DFT results

When AlZn2LiSe4 in I-4, tetragonal is calculated with vdW-DF-cx, the theoretical smallest direct gap is 1.988 eV.